FeV2Se4 in Cm / HSE06 / formation energy -0.99 eV atom⁻¹
Na2Ag2O3 in C2/m, #12 / r2SCAN / formation energy -0.78 eV atom⁻¹
face-centered tetragonal In / r2SCAN / formation energy 0.00 eV atom⁻¹
LaIr2Ge2 in C2/m, #12, NSP calculation / r2SCAN / formation energy -0.61 eV atom⁻¹
Bi2FeTe4 in R-3m / r²SCAN+rVV10 / formation energy -0.14 eV atom⁻¹
Lu2Co9Ge8 in P6/mmm, #191 / r2SCAN / formation energy -0.28 eV atom⁻¹
TiFe5Si4 in C2/m, #12 / r2SCAN / formation energy -0.38 eV atom⁻¹
BiOBr in Pnma / r²SCAN+rVV10 / formation energy -1.20 eV atom⁻¹; vs lab value: BiOBr (P4/nmm): formation enthalpy -297 kJ/mol, or -1.03 eV/atom
LiCrTe2 in P-3m1 / PBE / formation energy -0.52 eV atom⁻¹
KNaPtTe2 in Pmmn, #59 / r²SCAN+rVV10 / formation energy -0.84 eV atom⁻¹
MoCl3 in Fddd, #70 / r²SCAN+U+rVV10 / formation energy -1.31 eV atom⁻¹; vs lab value: MoCl3 (phase not stated): formation enthalpy -92.5 kcal/mol, or -1 eV/atom (298 K)
RhPtAl2 in P2_1, #4 / r2SCAN / formation energy -1.04 eV atom⁻¹